DFT results

[AM05] orthorhombic LaFe2PN (Cmcm), (1 0 0) surface, t_film = 7.5 Å (remark: doubtful: it includes the strain energy of another functional's geometry): surface energy σ = 2.03 J/m²
[optPBE-vdW] monoclinic LaN2 (C2/c), (0 1 0) surface, t_film = 8.2 Å (remark: doubtful: it includes the strain energy of another functional's geometry): surface energy σ = 1.19 J/m²